ordered AlTa₀.₅Nb₀.₅O₄ (space group Pnc2)
functional: MACE-MPA-0 (machine-learned potential)
enthalpy of formation: -3.0 eV/atom

V₉Fe₃Ga₄ (space group Pm)
functional: PBE
enthalpy of formation: -0.2 eV/atom

TaMo₃ (space group Pm3̄n)
functional: TPSS
enthalpy of formation: 0.1 eV/atom

Co₃PdGeSi₃ (space group R3)
functional: LDA
remark: doubtful: it includes the strain energy of another functional's geometry
enthalpy of formation: -0.5 eV/atom

Hf₂Ga₆C (space group Fm3̄m)
functional: r2SCAN+SOC
remark: doubtful: it includes the strain energy of another functional's geometry
enthalpy of formation: 0.2 eV/atom

A15 Nb₃Ge
functional: SCAN
remark: doubtful: it includes the strain energy of another functional's geometry
enthalpy of formation: -0.4 eV/atom

CuAlSn (space group I4mm)
functional: r2SCAN+D3(BJ)
remark: doubtful: it includes the strain energy of another functional's geometry
enthalpy of formation: 0.2 eV/atom

Sn4SSeTe2 (space group Pmm2)
functional: PBEsol
remark: doubtful: it includes the strain energy of another functional's geometry
enthalpy of formation: -0.3 eV/atom